First-principles data

Crystal; Space group; Case; Theory; Result
Zr2AlSb3; P-4m2, tetragonal; -; r2SCAN+rVV10; mean atomic volume 22.5 A^3/atom
TlAl4As3S2; P-4m2, tetragonal; -; r2SCAN+rVV10; mean atomic volume 22.9 A^3/atom
Ac2OsSiAs; P4/nmm, tetragonal; (001) face; r2SCAN; surface formation energy 0.45 J/m²
SrMgP2O7; P2_1, monoclinic; -; r2SCAN+rVV10; total magnetic moment per atom 0.00 μB/atom